ScBi2YO8 (P2/c, monoclinic) was studied in DFT-HSE06, where its calculated band gap equals 2.35 eV. In5Rh4Li (Cmmm, orthorhombic) was studied in r²SCAN+rVV10, where its shear modulus equals 57 GPa and its E equals 151 GPa. The H_{i} defect in Mg4TeSe3 (P-3m1, trigonal) was studied in r²SCAN+rVV10, against HSE06's band edges, where its donor ionization energy equals 0.65 eV, its energy of the defect's acceptor level (E_VBM = 0) equals 1.03 eV, its trap depth of the deepest defect level, relative to the nearest band edge equals 0.65 eV and its formation energy of interstitial H⁺ with the Fermi level at the valence band maximum equals 1.39 eV. Ba2Zr3Ir7Pt2Al5 (P4mm) was studied in DFT-r2SCAN, where its density equals 11.23 g/cm3, its ΔE vs. competing phases equals 54 meV/atom, its cohesive energy equals 6.23 eV/atom and its DOS(EF) equals 0.40 per eV per atom. Within the study of adsorption in the RPA (on RPBE's orbitals and structures), the (001) surface of Ru2TiAl (Pmma) (sites: 2) is found to have a RPA energy of atop CO relative to its most stable non-atop site of -0.67 eV. Within r²SCAN (on a learned potential's structures, which DFT didn't relax again where its forces were small, with any size correction from that potential's own relaxations), perovskite URbO3 (ion: H, by: interstitial, directions: 3) is found to have an Em (H_i, 3D) of 0.56 eV. Within RPBE, Pb2BiTe4 (R-3m) (remark: on (0001)) is found to have a potential of zero charge (RPBE) of 0.60 V and an areal double-layer capacitance Cdl from DFT-RPBE of 15.9 μF/cm². Within HSEsol, HgCuCsSiS4 (I212121, orthorhombic) is found to have a calculated band gap of 3.29 eV. Within DFT-HSE06, Na17Li3H2(CH3)2(CN2)8 (P1, triclinic) is found to have a calculated band gap of 5.00 eV. Within DFT-HSE06, Ra2Ba2O7 (P4/mmm, tetragonal) is found to have a formation enthalpy of -1.93 eV/atom. Within r²SCAN+rVV10, Ga2GeTe (I-42d) is found to have a compression modulus of 56 GPa. RuInSr2O6 (Cm, monoclinic) was studied in DFT-r2SCAN, where its density equals 5.91 g/cm3, its ΔE vs. competing phases equals 55 meV/atom and its cohesive energy equals 5.10 eV/atom.